## Sn3Te2 (P21/m), (010) surface, 8.1 Å film
PBE results
remark: doubtful
density of states within about 0.2 eV of the Fermi level: 0.302 states/eV per atom

## WTiGe (P-62m, hexagonal), (10-10) face, 12.1 Å film
PBEsol results
density of states within about 0.2 eV of the Fermi level: 0.780 states/eV per atom

## NiRuGe$_2$ (P2$_1$, monoclinic)
optB86b-vdW results
remark: doubtful
density of states within about 0.2 eV of the Fermi level: 0.194 states/eV per atom

## ruthenium (Ru), (10-10) face, 14.1 Å film
PW91 results
density of states within about 0.2 eV of the Fermi level: 1.219 states/eV per atom